DFT results

Crystal  Symmetry  Functional  Electron effective mass in the lightest direction [m_0]  Largest principal value of the conduction-band effective mass tensor [m_0]  Interband spacing to the next-higher band at the electron band edge [eV]  Minimum energy separation to the next conduction band for states near the CBM [eV]  Absolute CBM offset between spin channels [eV]  Hole effective mass in the lightest direction [m_0]
rhombohedral O3 Te1  No. 155  r²SCAN+rVV10  0.33  0.47  1.23  0.87  0.00  6.09